Simulation summary

4H-SiC (P63mc), Al on Si's site next to Cl on C's site, 4H polytype, charge +2, on the Si site with 4 C at 1.88 to 1.89 Å and the C site with 4 Si at 1.89 Å, atom: Cl with 3 Si at 2.27 Å and 1 Al at 2.38 Å, part of the defect
functional: HSE06 ΔSCF on r2SCAN geometries
remark: such values missed their lab check, which had only other elements
Cl 2p core-level shift with respect to Cl_C in the +3 charge state: -0.39 eV